Sn2GeCSi8 (Cm)
functional: LAK
remark: doubtful: it includes the strain energy of another functional's geometry
formation energy referenced to the Cm phases of SnGeSi4 and SnCSi4: 21.72 meV atom⁻¹